Crystal, Symmetry, System, Method, Result
AlB2P2Sb, P3m1, -, GGA-PBEsol, bulk modulus 107 GPa
Ga4NAs2Sb, I-42m, "Ge substituting for N, 1 in 4", TASK, calculated gap between filled and empty levels 0.000 eV
LaCuO3, Pbcm, "(010) surface, 19.0 Å film", HSE, surface energy 1.0 J/m²
(0 1 0) MnBSi surface, P2_1/m, 7.1 Å thick, GGA-PBEsol, mean distance to the nearest neighbour 1.933 Å; distance between the film's outermost nuclei 5.978 Å; shortest distance between two atoms 1.711 Å
(1 0 0) Sr2GdO4 surface, Pbam, 6.1 Å thick, r²SCAN, surface energy 1.3 J/m²
Ni3InSn5, P6/mmm, "neutral N interstitial, 27-atom cell", r²SCAN, largest shift of a host atom 0.404 Å
Fr2TaOCl5, I4mm, -, HSE, calculated widest gap near the Fermi level 4.178 eV; calculated gap between filled and empty levels 4.178 eV
Zr3TiSeTe7, P3m1, "point defect Ti_Te^0 (site 6 of 7), 36 atoms per supercell", HSE12, density of states within about 0.4 eV of the Fermi level 0.372 states/eV per atom